formula, symmetry, functional, remark, result
AuAgTe₄, P2/c, r²SCAN + spin-orbit coupling, "The undoped crystal's own electrons and holes change the coefficient by 10 μV/K or more up to 10²⁰ per cm³ at 300 K, up to 10²⁰ at 600 K and up to 10²⁰ at 900 K, and the second set's often at heavier doping and lower temperature too. Those values, of which some even have their sign reversed, hang on the overlap, and on giving electrons and holes the same relaxation time. r2SCAN can close a real gap. HSE06 gives these bands a gap of 0.05 eV", "intrinsic thermopower along the most conductive direction at room temperature -21 μV K⁻¹; intrinsic thermopower along the most conductive direction at 600 K -33 μV K⁻¹; intrinsic thermopower along the most conductive direction at 900 K -29 μV K⁻¹; Seebeck coefficient α without doping (second most conductive axis, T = 300 K) 23 μV K⁻¹; Seebeck coefficient α without doping (second most conductive axis, T = 600 K) 11 μV K⁻¹; Seebeck coefficient α without doping (second most conductive axis, T = 900 K) -1 μV K⁻¹"
Cu₃AsSeS₃, Cm, HSE06 + spin-orbit coupling, -, undoped Seebeck coefficient along the third-best conducting direction at room temperature -70 μV K⁻¹; undoped Seebeck coefficient along the third-best conducting direction at 600 K 96 μV K⁻¹; undoped Seebeck coefficient along the third-best conducting direction at 900 K 143 μV K⁻¹
Hg2Ge2AsP3, C2, HSE06 + spin-orbit coupling, -, undoped Seebeck coefficient along the third-best conducting direction at room temperature -679 μV K⁻¹; undoped Seebeck coefficient along the third-best conducting direction at 600 K -331 μV K⁻¹; undoped Seebeck coefficient along the third-best conducting direction at 900 K -211 μV K⁻¹
Sn₂Ag₃Ge₃P₆, I-43m, HSE06 + spin-orbit coupling, -, intrinsic S at room temperature -340 μV K⁻¹; intrinsic S at 600 K -145 μV K⁻¹; intrinsic S at 900 K -85 μV K⁻¹